| Crystal | System | Functional | Remark | Ionization energy [eV] |
|---|---|---|---|---|
| InGaSeTe | freestanding sheet | HISS | doubtful | 6.05 |